DFT results

Task: estimate the ωB97M-V//r²SCAN+rVV10 result for CF2(ads) on a-InGaZnO4, OH site density 6.9 /nm² (molecular adsorption, coverage 0.86 nm⁻²) (remark: not checked against measurements; one small patch, and a learned potential made the glass; the surface is metastable, as it has a lower form; a bond of the surface opens).
Answer: adsorption energy, negative when adsorption is favourable -2.38 eV

Task: estimate the transition-state theory on optB88-vdW//r²SCAN+rVV10 result for the reaction [C2H3O2]* + Ru(acac)3 → acac* + [C2H3O2]Ru(acac)2 (Ru(acac)3 = tris(acetylacetonato)ruthenium) at a full inhibitor layer of acetic acid (bound by AcOH + OH* → C2H3O2* + H2O; 3.4 per nm²), less one molecule per cell, on amorphous SiO2 with 4.1 OH per nm² (1.45 nm² cell, gas at 10 Pa) (remark: not checked against measurements; crowded by its periodic images; one patch of a glass that a learned potential made; the slab has a lower form; with estimated vibrations).
Answer: log10 of the forward rate constant from the adsorbed state (s⁻¹) at 250 °C -11.4